single Mo adatom on 1 ML pseudomorphic Ru/Cu(111)
functional: DFT (PBEsol)
remark: the same calculation in r2SCAN+rVV10 missed its lab check on metal adatoms; the added element's arrangement is assumed; one such structure, met by chance
atomic adsorption energy with respect to the isolated atom, once incorporated into or reconstructing the surface: -7.551 eV